Simulation summary

Calculations on Nb2Mo3 in R-3m (at 6 GPa) with HSEsol yield a density of states N(E) averaged over approximately E$_F$ ± 0.2 eV of 0.429 states/eV per atom.
With DFT-r2SCAN, we obtain for AgPtBa$_6$ in Amm2, no. 38 (in the Ca$_6$PtAg lattice) a density of states N(E) averaged over approximately E$_F$ ± 0.2 eV of 0.948 states/eV per atom.